First-principles data

When ZnAg2Sc (space group #63) is calculated with PET-OMat-S (machine-learned potential), the formation enthalpy is -0.22 eV atom⁻¹. When a (001)-oriented WCuO4 surface (space group #14) (t_film = 7.9 Å) is calculated with r2SCAN (remark: not the ground state), the E_vac − E_CBM is 6.03 eV. When a nanosheet of VSe2 is calculated with PBEsol+SOC, the E_vac − E_CBM is 5.46 eV. When a (11-20)-oriented Be2LiNaP2 surface (space group #164) (t_film = 5.5 Å) is calculated with PBEsol+D3(BJ) (remark: doubtful: it includes the strain energy of another functional's geometry), the specific surface energy is 1.38 J m⁻². We ran r2SCAN on Al substituting for Cu in Ca2CuO3 (space group Immm) (1 in 5) and found that its a-axis length is 3.238 Å, its unit-cell parameter b is 3.786 Å, its unit-cell edge length c is 12.18 Å, its average distance from the dopant site to its 4 nearest neighbors is 1.813 Å and its atomic volume change ΔΩ/Ω0 is 0.420 %. We ran HSEsol on Eu2Hf2O7 (space group Fd-3m) and found that its largest local spin magnetic moment μ_spin is 5.976 μB. We ran PBEsol on the point defect Vac(Ni)^0 in In5NiMg (space group #123) (vs. pure elements, 28 atoms/cell) and found that its ΔEf is 0.44 eV. We ran HSE06 on a (010)-oriented K2BC3N3 surface (space group #43) (t_film = 13.3 Å) and found that its computed smallest direct gap is 3.190 eV. We ran PBEsol on a (110)-oriented Zr6N5 surface (space group #12) (t_film = 13.9 Å) and found that its DOS near EF (about ±0.2 eV) is 0.445 states/eV per atom. We ran HSE06+D3 on the point defect C(N) in SbN2F5 (space group #71) (1-in-8 replacement) and found that its a-axis length is 4.047 Å, its unit-cell parameter b is 7.828 Å, its unit-cell edge length c is 8.862 Å, its average nearest-neighbor distance at the doped site is 1.161 Å and its atomic volume change ΔΩ/Ω0 is 0.342 %. When a (010)-oriented Zn5S2SeTe2 surface (space group #8) (t_film = 4.0 Å) is calculated with PET-MAD-S 1.6 (machine-learned potential), the specific surface energy is 0.32 J m⁻². When Sn substituting for Cr in KCrO2 (space group C2/m) (1 in 8) is calculated with LAK, the largest local spin magnetic moment μ_spin is 2.877 μB. When Ni4SrO8 (space group #166) is calculated with HISS, the DOS near EF (about ±0.4 eV) is 0.000 states/eV per atom and the largest local spin magnetic moment μ_spin is 1.745 μB. We ran HSE06 on a (100)-oriented Sr3NaSb2H surface (space group #71) (t_film = 4.7 Å) and found that its computed smallest direct gap is 1.416 eV. We ran SG4 on a (10-11)-oriented Cu4BaP2 surface (space group #166) (t_film = 3.4 Å) and found that its DOS near EF (about ±0.2 eV) is 0.371 states/eV per atom. When the point defect Au(Ag) in AgHf2S4 (space group #227) (Au doping level: 25%) is calculated with HISS, the DOS near EF (about ±0.4 eV) is 0.321 states/eV per atom.